First-principles data

MVS run on In₂MgN in P6₃/mmc, #194 (remark: doubtful) finished: density of states within about 0.2 eV of the Fermi level = 0.207 states/eV per atom
SCAN run on Zn₄Sr₃Si₂ in C2/m, #12 finished: density of states within about 0.2 eV of the Fermi level = 0.446 states/eV per atom
DFT-PBEsol run on AlTi₂O in P6₃/mmc, #194 finished: density of states within about 0.2 eV of the Fermi level = 0.592 states/eV per atom, shear modulus (Hill average) = 95.08 GPa, Young's modulus (Hill average) = 239.2 GPa, elastic constant C11 = 272.4 GPa, elastic constant C12 = 80.63 GPa, elastic constant C13 = 124.2 GPa
AM05+SOC run on CoPd2Zn in P4mm finished: density of states within about 0.2 eV of the Fermi level = 0.830 states/eV per atom, largest spin moment on one atom = 1.589 μB, largest orbital moment on one atom, in size = 0.089 μB
v2-sregTM run on NbZr₂Sb in Ama2, #40 finished: density of states within about 0.2 eV of the Fermi level = 1.305 states/eV per atom
rMS-RPBEl run on WCo2Zn in P4/mmm, -0.8% biaxial strain in the (001) plane finished: density of states within about 0.2 eV of the Fermi level = 0.627 states/eV per atom, mean Fermi velocity = 4.570 10⁵ m/s, energy relative to the unstrained cell = 1.910 meV/atom, mean in-plane stress, positive in tension = -2.533 GPa
optB88-vdW run on Sc₂SbSe in Pmmn, #59 finished: density of states within about 0.2 eV of the Fermi level = 0.495 states/eV per atom
DFT-PBEsol run on WAs₂ in C2/m, #12, (001) biaxial strain, ε = +0.8% finished: density of states within about 0.2 eV of the Fermi level = 0.405 states/eV per atom, energy relative to the unstrained cell = 1.897 meV/atom, mean in-plane stress, positive in tension = 2.310 GPa
r²SCAN-L run on Zn₄Cu₃Ag in P4/mmm, #123, ε_[001] = +0.75%, uniaxial finished: density of states within about 0.2 eV of the Fermi level = 0.248 states/eV per atom
MS-PBEl run on Hg₄SrGe₃ in P4/mmm, #123 finished: density of states within about 0.2 eV of the Fermi level = 0.290 states/eV per atom
DFT-r2SCAN run on Ga₆CuCa in P4/mmm, #123, at 5 GPa finished: density of states within about 0.2 eV of the Fermi level = 0.212 states/eV per atom
DFT-PBEsol run on Nb₄B₂GeSe in P6̄m2, #187, keeping the Nb₄B₂SnSe lattice finished: density of states within about 0.2 eV of the Fermi level = 0.405 states/eV per atom
r²SCAN+D3(BJ) run on Sn₂NbTe₃SSe₂ in Cm, #8 finished: density of states within about 0.2 eV of the Fermi level = 0.242 states/eV per atom, shear modulus (Hill average) = 12.94 GPa, Young's modulus (Hill average) = 33.44 GPa, Poisson's ratio (Hill average) = 0.293
DFT-PBEsol run on Y₂TeS in R3̄m, #166 finished: density of states within about 0.2 eV of the Fermi level = 0.363 states/eV per atom, mean Fermi velocity = 3.863 10⁵ m/s, shear modulus (Hill average) = 39.71 GPa, Young's modulus (Hill average) = 102.5 GPa, energy relative to the P63/mmc structure = 44.11 meV/atom, Poisson's ratio (Hill average) = 0.291
DFT-r2SCAN run on MoW₅Nb in Fmm2, #42, (001) biaxial strain, ε = +2.25% finished: density of states within about 0.2 eV of the Fermi level = 0.410 states/eV per atom, mean in-plane stress, positive in tension = 9.970 GPa
TASK run on Ni3AgCuGa3 in Pmm2 finished: density of states within about 0.2 eV of the Fermi level = 0.442 states/eV per atom
DFT-r2SCAN run on Fe₂Zr₂Ta₃ in C2/m, #12, (001) biaxial strain, ε = +2.4% finished: density of states within about 0.2 eV of the Fermi level = 0.940 states/eV per atom, energy relative to the unstrained cell = 8.338 meV/atom, mean in-plane stress, positive in tension = 2.359 GPa
DFT-PBEsol run on ZnSnCd₂O₄ in Imm2, #44 finished: density of states within about 0.2 eV of the Fermi level = 0.015 states/eV per atom
OFR2 run on NiB₄ in R3̄m, #166, (0001) biaxial strain, ε = -0.8% finished: density of states within about 0.2 eV of the Fermi level = 0.169 states/eV per atom, energy relative to the unstrained cell = 1.252 meV/atom, mean in-plane stress, positive in tension = -3.338 GPa
DFT-PBEsol run on ScMnPb in P4/nmm finished: density of states within about 0.2 eV of the Fermi level = 0.743 states/eV per atom, spin polarisation near the Fermi level = 7.61 %, largest spin moment on one atom = 2.459 μB, orbital moment of the most magnetic element = 0.025 μB, shear modulus (Hill average) = 35.62 GPa, Young's modulus (Hill average) = 93.75 GPa
OFR2 run on Al₂W₅C₃ in R3̄m, #166 finished: density of states within about 0.2 eV of the Fermi level = 0.633 states/eV per atom
DFT-r2SCAN run on zeta′-SnAu₅, (112̄0) biaxial strain, ε = -1.5% finished: density of states within about 0.2 eV of the Fermi level = 0.273 states/eV per atom, mean in-plane stress, positive in tension = -1.795 GPa
DFT-r2SCAN run on Al₅Ti₄Cu in P4/mmm, #123, shear strain of +0.75% between the [001] and [110] directions finished: density of states within about 0.2 eV of the Fermi level = 0.653 states/eV per atom, energy relative to the unstrained cell = 0.336 meV/atom, shear stress = 0.928 GPa
rMS-RPBEl run on Hf4Mn in Ibam finished: density of states within about 0.2 eV of the Fermi level = 1.095 states/eV per atom, spin polarisation near the Fermi level = -8.26 %, largest spin moment on one atom = 1.398 μB
DFT-HSE06 run on Ga₂PAs in P4/mmm, #123, keeping the In₂PAs lattice (remark: doubtful) finished: density of states within about 0.2 eV of the Fermi level = 0.545 states/eV per atom
DFT-HSE06 run on Ba2Zr2S5 in P4/mmm finished: density of states within about 0.2 eV of the Fermi level = 0.275 states/eV per atom
DFT-PBEsol run on Ni₂KSb₂P₂ in Immm, #71, shear strain of +1.5% between the [010] and [001] directions finished: density of states within about 0.2 eV of the Fermi level = 0.415 states/eV per atom, energy relative to the unstrained cell = 0.310 meV/atom, shear stress = 0.261 GPa
DFT (LDA) run on VS₂ in R3̄m, #166 (remark: not the ground state; doubtful) finished: density of states within about 0.2 eV of the Fermi level = 0.730 states/eV per atom, mean Fermi velocity = 3.050 10⁵ m/s
DFT-r2SCAN run on SnAgMn₂Se₄ in I4̄2m, #121 (remark: doubtful) finished: density of states within about 0.2 eV of the Fermi level = 0.550 states/eV per atom
vdW-DF-cx run on NiPd₃Fe₃Mn in Pmm2, #25, (001) biaxial strain, ε = +2.4% (remark: doubtful: the average over energy may be far from the value at the Fermi level itself, and can even change the other way) finished: density of states within about 0.2 eV of the Fermi level = 0.743 states/eV per atom
DFT (LDA) run on SnVS₂Se₂ in C2/m, #12 finished: density of states within about 0.2 eV of the Fermi level = 0.547 states/eV per atom, spin polarisation near the Fermi level = 56.71 %, largest spin moment on one atom = 0.912 μB
DFT (LDA) run on Co₂S in Cmcm, #63, shear strain of +4.5% between the [001] and [100] directions finished: density of states within about 0.2 eV of the Fermi level = 0.990 states/eV per atom